DFT-PBE gives MoW5CoIr in Pmm2 a formation enthalpy of 0.06 eV atom⁻¹.